Simulation summary

At the DD-RSH-CAM level, the Pd_Si defect in Si2CN4 (silicon carbodiimide nitride) in Aea2 shows a nearest-neighbor Pd-N distance (charge state +2) of 1.94 Å, a Pd displacement from the ideal lattice site, charge state +2 of 0.48 Å, a nearest-neighbor Pd-N distance (charge state +1) of 1.93 Å, a Pd displacement from the ideal lattice site, charge state +1 of 0.37 Å, a nearest-neighbor Pd-N distance (charge state 0) of 1.94 Å and a Pd displacement from the ideal lattice site, charge state 0 of 0.36 Å.